DFT results

| Formula | Case | Functional | Remark | Wall energy [mJ/m²] | Barrier for the whole wall to move one step [mJ/m²] | Field that removes the barrier for the whole wall to move at 0 K [MV/cm] | Change in polarization across the wall [μC/cm²] |
|---|---|---|---|---|---|---|---|
| 180° domain boundary on (10-10) in wurtzite GaP | (10-10) inversion domain boundary, IDB* structure, εxx = εyy = +3% with z ∥ c | r2SCAN+rVV10 | not checked against measurements | 210.9 | 463.7 | 30 | 179.7 |